## gaseous Ge(OiPr)4
PBE0-D3(BJ) results
distance from the central Ge to the ligand O atom: 1.751 Å
IAO atomic charge at the Ge centre: 1.63 e
QTAIM atomic charge q(Ge) at the central atom: 2.49 e

## electron-impact dissociative attachment of ZrH3Cl gas forming ZrH3 and Cl⁻
PBE0-D3(BJ)//ωB97X-D3(BJ) results
remark: not checked against measurements
Eth (thermochemical, 0 K): 1.71 eV